Computed values

According to HISS, an arsenic dangling bond with two Ga neighbours and one Al neighbour plus an added Cl atom, near an Al$_{2}$O$_{3}$/GaAs(001) (As-terminated) interface (in GaAs, 1.0 Å from the lower As-terminated GaAs(001)/Al$_{2}$O$_{3}$ interface (no. 2)) (remark: one site in one model; the site was built around H, so may be tight; a lower structure may be missing; the passivant also bonds to other atoms; not checked against measurements) has a passivation reaction energy (negative if exothermic) exchanging atoms with Cl2 molecules (Fermi level at mid-gap of GaAs) of -0.48 eV and a passivation reaction energy (negative if exothermic) from HCl, releasing 1/2 H2 (Fermi level at mid-gap of GaAs) of 0.54 eV.